When gaseous Rh(PF3) (name: (trifluorophosphine)rhodium) is calculated with ωB97X-D3(BJ), the r(Rh-P) is 2.097 Å. When the Si-terminated HfSi(210) slab with SiHCl3 adsorbed (bulk axes b < c < a) is calculated with rev-vdW-DF2 (remark: some starts fell apart, so it may be short-lived), the ΔE_ZPE upon adsorption is -0.04 eV, the sum of net atomic Bader charges over the adsorbate is -1.02 e, the ΔΦ upon adsorption (1 adsorbate per 1.07 nm²) is 0.44 eV and the harmonic ν_max of the adsorbate is 1433 cm^-1. We ran PBEsol ΔSCF on r2SCAN+rVV10 geometries on a C atom (in C6H18HfN3; bonded to 3 H and N; one of 6 alike) of the adsorbed product of the step O-H* + Hf(NMe2)4 → O-Hf(NMe2)3* + HNMe2 on Si0.5Ge0.5(100) passivated with OH on the Si end and H on the Ge end of every dimer, switching sides from one dimer to the next in the row (surface coverage 0.82 nm⁻²) (remark: its lab check passed, but had no case like this; one random arrangement of the alloy; the product may have lower forms) and found that its C 1s core-level binding energy (CLBE, from the surface's pre-adsorption vacuum level, aligned to one measured peak) is 290.29 eV. We ran transition-state theory on rev-vdW-DF2//r2SCAN+rVV10 on the reaction [C8H17S]* + MoCl5 → Cl* + [C8H17S]MoCl4* at a full inhibitor layer of 1-octanethiol (bound by OctSH → C8H17S* + ½ H2; 5.9 per nm²), less one molecule per cell, on clean molybdenum (110) surface (cell footprint 1.54 nm², gas pressure set to 10 Pa) (remark: not checked against measurements; each molecule is taken to wait as the bound ion; from a constrained structure, not a true saddle; the adsorbed precursor is ionized, so this holds only at about one per cell; the rate leaves out the wait in a deeper state, so may be far too fast; the reference layer relaxed to a lower form; the top may be a constrained point on the way into the layer; with estimated vibrations) and found that its log₁₀ of the net reaction rate per surface site (s⁻¹) at 250 °C, side reactions ignored is -2.0, its log₁₀ of the net reaction rate per surface site (s⁻¹) at 400 °C, side reactions ignored is -1.8 and its log₁₀ of the net reaction rate per surface site (s⁻¹) at 550 °C, side reactions ignored is -1.6. When a Si atom (in F3Si; bonded to 3 F, and to O and F of the surface) of reacted SiF4 (split into F3Si (on Al, F and O) and F (on Al)) on amorphous Al2O3 with a surface fluorine density of 7.2 nm⁻² (surface coverage 0.90 nm⁻²) is calculated with HSE06 ΔSCF on r2SCAN+rVV10 geometries (remark: its lab check passed, but had no case like this; one small patch, and a learned potential made the glass; the surface is metastable, as it has a lower form; other products may be lower), the Si 2p3/2 core-level binding energy (CLBE, from the surface's pre-adsorption vacuum level, aligned to one measured peak) is 111.08 eV. When the splitting of a free BrF3 molecule into neutral BrF2 and F fragments is calculated with CCSD(T)//ωB97X-D3(BJ) (remark: not checked against measurements), the BDE(0 K) is 2.39 eV. When gas-phase dissociative ionisation to a cation made up of loosely bound fragments ((CF3CO)2O + e⁻ → CF3CO2⁺ + CF3CO + 2e⁻) (parent molecule: trifluoroacetic anhydride) is calculated with ωB97M-V//ωB97X-D3(BJ), the 0 K thermochemical threshold energy is 11.35 eV. When the reaction CHCCHCHC* → CCHCHC* + CH* on W(110) is calculated with harmonic transition-state theory on rev-vdW-DF2 (remark: this method missed its lab check on barriers), the 200 °C forward rate constant, log10(k/s⁻¹) is 4.2, the 300 °C forward rate constant, log10(k/s⁻¹) is 5.8, the 400 °C forward rate constant, log10(k/s⁻¹) is 7.0 and the log10 of the backward rate constant in site⁻¹ s⁻¹ at 300 °C and unit coverages is 1.7. We ran HISS on O vacancy in amorphous In–Ga–Zn–O with a cation ratio In:Ga:Zn of 1:1:2 (remark: a learned potential made the glass; not checked against measurements) and found that its σ over samples of E(+2/0), each charge state at its most stable site is 0.18 eV. When Cr adatom on suspended single-layer 1H-MoS2 with a single Nb_Mo substitution is calculated with HSE06+rVV10 on r2SCAN+rVV10 geometries (remark: not checked against measurements; assumes that the spin changes freely), the ΔE‡ for passage through the sheet, relative to the landing site is 4.83 eV. We ran DD-RSH-CAM on a P_Ge center in α-germanium(II) selenide and found that its nearest-neighbour P–Se distance, charge state +1 is 2.28 Å, its displacement of P from the lattice site in charge state +1 is 0.41 Å, its nearest-neighbour P–Se distance, charge state -1 is 2.28 Å and its displacement of P from the lattice site in charge state -1 is 0.77 Å. We ran hybrid DFT (HSE06) on Pd migration by the interstitial mechanism in wurtzite GaN (space group P63mc) (path: the lowest for long-range travel within one plane, charge +2) (remark: a change of spin could lower the barrier; a rival form or path lies close; not checked against measurements) and found that its activation volume for migration (positive when the barrier increases with pressure) is 3.7 Å^3. We ran PBEsol ΔSCF on r2SCAN+rVV10 geometries on a C atom (in C9H24HfN3; bonded to 3 H and N; one of 3 alike) of the adsorbed product of the step O-H* + Hf(NEtMe)4 → O-Hf(NEtMe)3* + HNEtMe on Ge(100)-(2×1), with one OH and one H on each dimer, and every OH on the same side of the row (coverage 0.78 per nm²) (remark: not checked against measurements; the product may have lower forms) and found that its C 1s binding energy shift vs. C bound to 3 H and N in gaseous TEMAH is -0.30 eV. We ran RPBE-D3(0) on r2SCAN+rVV10 geometries on a single N2 molecule on pristine free-standing 2D SiO2 (hexagonal bilayer) (remark: r2SCAN+rVV10 missed its lab check on the few such cases measured) and found that its adsorption energy E_ads in the physisorbed state (negative when bound) is -0.115 eV and its potential energy at the intrapore minimum (free-gas limit taken as zero) is 0.217 eV. We ran ωB97M-V/C-PCM//B3LYP-D4 on the aqueous Ga(OH)2(H2O)-PH2 + HCl reaction (Ga–P cleavage, GaP cluster model) (with 3 extra waters treated explicitly, 1 mol L⁻¹ preassembled etchant, metal first coordinates the incoming group) (remark: this method missed its lab check; the metal has fewer neighbors than in many solids, so may react far more easily than its film; the metal may hold too few waters; ωB97M-V's barriers on metals are below measured ones) and found that its Gibbs free energy of activation ΔG‡ at 25 °C for the greatest climb from the reactants or any previously reached minimum is 72.7 kJ/mol and its log10 of the Eyring rate constant per bond (s⁻¹) at 25 °C and 1 M preassociated etchant is 0.1. We ran hybrid DFT (HSE06) on a vacancy of N in Si2N2O (space group Cmc21) (charge -2, spin 1/2, about C1 symmetry, nucleus: N with 3 Si at 1.70 to 1.80 Å, 3.88 Å from the atom with the most spin) and found that its spin-up minus spin-down p occupation in the atom's PAW sphere is 0.018 electrons. When a Si atom (bonded to 1 H at 1.46 Å and 3 O at 1.61 to 1.64 Å; bonded to the added H; 5.1 Å into the amorphous SiO2 from the interface at the Si face (0001) of 4H-SiC) at interstitial H (charge -1; 5.3 Å into the amorphous SiO2 from the interface at the Si face (0001) of 4H-SiC) in a stack of 4H-SiC with a nitrided SiO2 dielectric on its polar faces is calculated with hybrid DFT (HSE06) (remark: one small model of the interface; atoms move off their sites), the IAO-derived net atomic charge q(Si) in the ground state is 1.57 e. We ran RPBE on rescaled rev-vdW-DF2 geometries on a single Mo-for-W substitution 3.1 Å under the terminating Si plane of tetragonal WSi2(112) (remark: the same calculation in rev-vdW-DF2 missed its lab check on pure metals) and found that its energy to replace one tungsten atom with molybdenum using the elemental solids as reservoirs is -0.49 eV and its energy of the impurity at this site relative to the same kind of site 5.1 Å deep (negative means more stable here) is -0.01 eV. When the reaction N-H* + RuCp2 → N-Ru(C5H5)* + CpH (RuCp2 = bis(cyclopentadienyl)ruthenium) at a full inhibitor layer of butanal (bound by butanal → C4H8O*; 0.9 per nm²) on amorphous Si3N4 with 4.3 NH2 and 4.3 NH per nm² (1.16 nm² cell, gas at 10 Pa) is calculated with transition-state theory on HSE06-D3(BJ)//r2SCAN+rVV10 (remark: not checked against measurements; its edge-sharing tetrahedra may be unusually reactive; one patch of a glass that a learned potential made; the slab has a lower form; with estimated vibrations), the log₁₀ of the net reaction rate per surface site (s⁻¹) at 150 °C, side reactions ignored is -20.4, the log₁₀ of the net reaction rate per surface site (s⁻¹) at 250 °C, side reactions ignored is -16.5 and the log₁₀ of the net reaction rate per surface site (s⁻¹) at 350 °C, side reactions ignored is -14.0. When a Br_Si center in elemental silicon (chemical potentials referenced to the elemental phases) is calculated with hybrid DFT (HSE06) (remark: not checked against measurements), the energy of defect formation with the Fermi level at the gap centre is 3.09 eV, the preferred defect charge q with the electron chemical potential at mid-gap is 1 e, the formation energy at the VBM for charge state +2 is 2.27 eV, the formation energy at the VBM for charge state +1 is 2.52 eV and the formation energy at the VBM for charge state 0 is 3.44 eV. When rutile TiO2 with 2 Ti replaced by Nd and 1 oxygen vacancy in a supercell of 12 formula units (lowest in energy of the configurations sampled, zero-stress P1 structure, undistorted rutile axes a ≤ b, monodomain at 0 K with strain held fixed) is calculated with DFT (LDA) (remark: the same calculation in r2SCAN+rVV10 missed its lab check; the rutile cell is partly reconstructed; the rutile cell can't hold a distortion that may lower it; the cell is polar, so this may be a frozen ferroelectric's response; undoped rutile TiO2 comes out much too soft), the average static dielectric constant is 45.7, the εa(0) is 48.1, the static dielectric tensor component εbb is 54.6 and the c-axis static dielectric constant is 34.4. When a neutral Sb atom on As's site in GaAs(110) clean surface (A = 1.35 nm² per surface cell) is calculated with r2SCAN+rVV10, the ⟨d(Sb–host)⟩ for the bonds of Sb in the top atomic layer is 2.62 Å, the mean Sb–host bond distance with Sb in the 2nd atomic layer is 2.59 Å, the average Sb–host bond length for Sb in the third atomic layer is 2.60 Å, the mean length of the Sb atom's bonds to the host (in the fourth atomic layer) is 2.58 Å and the average Sb–host bond length for Sb in the sixth atomic layer is 2.58 Å. We ran r2SCAN+rVV10//PBE0-D3(BJ) on the gas-phase reaction AlH2I → AlH2 + I (remark: not checked against measurements) and found that its ΔH_rxn at 298 K is 343.1 kJ/mol. When RuO4 adsorbed on a full inhibitor layer of diethyl sulfide (bound by Et2S → C4H9S* + ½ H2; 2.7 per nm²), less one molecule per cell, on bare Cu(111) (1.48 nm² cell) is calculated with optB88-vdW//r2SCAN+rVV10 (remark: not checked against measurements), the molecular adsorption energy (negative if bound) is -3.11 eV.